Calculated properties

| Crystal | Space group | Case | Functional | Energy of formation [eV/atom] |
|---|---|---|---|---|
| Tl3AsTe3 | #160 | - | PBEsol | -0.1 |
| Co2Pt5Ru3Si5 | R3m | - | PBEsol | 0.0 |
| intermetallic Nb6Mo5Co | #71 | - | PBEsol | -0.1 |
| Hf3C2N | #164 | - | HSE06 | -1.4 |
| intermetallic GdCuIn | #189 | - | SevenNet-l3i5 (machine-learned potential) | -0.4 |
| Al7PAs6 | #160 | - | MACE-MPA-0 (machine-learned potential) | -0.5 |
| cesium barium phosphide CsBaP | #216 | - | HSE06 | -0.6 |
| intermetallic Ta2NbW5 | #65 | - | r2SCAN | -0.1 |
| strontium tantalum antimonide SrTaSb2 | #166 | - | MACE-MPA-0 (machine-learned potential) | -0.3 |
| Hg2Zn2S3Te | Cm | - | vdW-DF-C09 | -0.5 |
| NdBi2O4Cl | P4/mmm | - | BEEF-vdW | -2.1 |
| scandium gallium aluminum nitride Sc3GaAl4N8 | #8 | - | r2SCAN | -1.6 |
| intermetallic Sc4AgZn2Al | #5 | - | PBEsol | -0.4 |
| InGeSb | #8 | - | PBEsol | 0.1 |
| lithium palladium sulfide Li2PdS2 | #36 | - | vdW-DF-C09 | -1.1 |
| ZrW2MoC4 | C2/m | - | RPA@r2SCAN | -0.2 |
| lanthanum yttrium indium oxide La2Y2In2O | #139 | - | SevenNet-l3i5 (machine-learned potential) | -1.2 |
| BaPb3O4 | Cmmm | - | PBEsol | -1.4 |
| Ca2Ta3O8 | C2/m | - | r2SCAN | -3.0 |
| Cd3Mg2SSe4 | #160 | - | PBEsol | -0.8 |
| intermetallic TaIr3 | #139 | - | OFR2 | -0.6 |
| tantalum niobium silicide TaNb2Si6 | #24 | I212121 order with 67% unlike pairs | PBEsol | -0.6 |
| scandium niobium oxide ScNb2O6 | #14 | - | r2SCAN | -3.2 |
| intermetallic Ti4Fe5Ga | #123 | - | PBEsol | -0.4 |